At the PET-OMat-S (machine-learned potential) level, UGe2 [Cmmm] shows a volume of 20.3 A^3/atom.

According to GGA-PBEsol, Si7C [Pm] (+3% biaxial strain in the (100) plane, other dimensions held) has a density of states N(E) averaged over approximately EF ± 0.2 eV of 0.088 states/eV per atom, an energy relative to the unstrained structure of 23.49 meV atom⁻¹ and an average in-plane stress (tensile positive) of 6.872 GPa.

According to HSE, InGaAl₄Sb₄P₂ [No. 8] has a calculated VBM–CBM gap of 0.80 eV.

At the HSE level, Mg3LuTi2N3O3 [C2/m] shows a volume of 10.2 A^3/atom.

According to r²SCAN, AuSi [P63/mmc] has a density of states N(E) averaged over approximately EF ± 0.2 eV of 0.365 states/eV per atom, an average vF of 8.957 10⁵ m/s, a VRH shear modulus G of 20.25 GPa, a Young's modulus (Voigt–Reuss–Hill average) of 57.45 GPa, an elastic modulus C11 of 149.7 GPa and an elastic modulus C12 of 108.6 GPa.

According to HSE, Mn5Pt [Cmmm] (+2.25% shear strain between [001] and [100]) has a density of states N(E) averaged over approximately EF ± 0.4 eV of 0.373 states/eV per atom.

At the OFR2 level, Au₂InSn [No. 59] (Pmmn before relaxation) shows a volume of 22.1 A^3/atom.

At the r²SCAN level, CrTa₂CN₂ [No. 139] (remark: doubtful) shows a volume of 10.6 A^3/atom.

According to GGA-PBEsol, In₄N₃P [No. 9] has a relative energy vs. Pm ordering of 3.195 meV atom⁻¹.

According to HSE, YFeCd5 [P4/mmm] (on the lattice of YFeIn5) has a calculated VBM–CBM gap of 0.00 eV.

Measurements on CaSnS3 (orthorhombic, Pnma) find a band gap of 1.72 eV (film). At the HLE17 level, CaSnS₃ [No. 63] shows a calculated VBM–CBM gap of 0.75 eV.

At the SevenNet-0 (machine-learned potential) level, LaPdAl [No. 187] (remark: doubtful: it relaxed to a cell whose proportions differ from the given one's by over 8%) shows an E_f of -0.78 eV atom⁻¹.

According to GGA-PBEsol, YRu2P2 [P4/nmm] has a density of states N(E) averaged over approximately EF ± 0.2 eV of 0.525 states/eV per atom.

According to r²SCAN, nickel trichloride [No. 167] has a density of states N(E) averaged over approximately EF ± 0.2 eV of 0.469 states/eV per atom, a DOS spin polarization near EF of 60.87 % and a highest spin magnetic moment among all atomic sites of 0.963 Bohr magnetons.

According to DFT-LDA, VMn₂Sn [No. 123] (remark: doubtful) has a density of states N(E) averaged over approximately EF ± 0.2 eV of 0.866 states/eV per atom, an average vF of 2.539 10⁵ m/s, a DOS spin polarization near EF of -20.63 % and a highest spin magnetic moment among all atomic sites of 1.624 Bohr magnetons.

According to GGA-PBEsol, Zn₂SnHfO₆ [No. 146] (remark: doubtful) has a direction-averaged hole mass mh (harmonic mean) of 3.688 m0.